compound	case	method	d_min(W-W) in the cluster [angstrom]	shortest distance to a surface O atom [angstrom]	total Bader charge of the cluster [e]	net spin magnetisation of the cluster by Hirshfeld partitioning [μ_B]	adhesion energy of the cluster to the support, without cluster relaxation energy (positive = attractive) [eV]
W_4 cluster on the hydroxylated (-111) surface of monoclinic HfO2 with 2.3 nm⁻² terminal OH and 2.3 nm⁻² bridging OH	lowest-energy structure lying parallel to the surface	r2SCAN+rVV10	2.32	2.14	0.65	0.0	6.46